Computed values

thermal ALD of Mo on Mo(110) from MoOCl3, then Zn(C2H5)2, doses: 10 Pa for 2 s then 100 Pa for 10 s, with 5 s purges
functional: a mean-field microkinetic model on r2SCAN+rVV10//rev-vdW-DF2 (worse than guessing on published processes)
remark: this model missed its lab check; no growth of Mo, with solid C favoured; that may be false, as this functional puts deposition too far uphill; not yet steady; a gap in growth may be false, as a full layer can jam in the model
net per-cycle Mo growth at 400 °C: 0.00 atoms/nm²